Cd₃Zn₂STe₄ [Cm, No. 8] (at 1 GPa) was studied in r2SCAN, where its electron band mass equals 0.11 m0.
Within PET-OMat-S (machine-learned potential), K₂AlH₅ [P4/mmm, No. 123] is found to have a mean atomic volume of 15.9 Å^3/atom.
Within r2SCAN, ErAgTe2 [P-421m] (at 1 GPa) is found to have a computed Eg of 0.00 eV.
Ba₂YBiO₂Te₃ [Cm, No. 8] was studied in MACE-MPA-0 (machine-learned potential), where its B0 equals 32 GPa.